Calculated properties

r2SCAN run on TiW₂Al₆ (#21), under an applied pressure of 9 GPa finished: largest Ti–ligand distance in the first coordination shell = 2.780 Å, ΔV/V_0 = -5.363 %